Calculated properties

At the RPBE ΔSCF on r²SCAN+rVV10 geometries level, a surface Ta atom (bonded to 5 N, and to 2 C of the adsorbate; 0.6 Å below the adsorbate-free surface's top heavy atom; one of 2 alike) beside intact adsorbed benzene on TaN(100) (cubic, clean, distorted) (coverage 0.65 per nm²) (remark: its lab check passed, but had no case like this; the thin slab distorts; the surface is metastable, as it has a lower form; the slab is probably too thin, so it may be 0.4 eV off) shows a core-level Ta 4f7/2 binding-energy shift (relative to the substrate's own line) of -0.13 eV.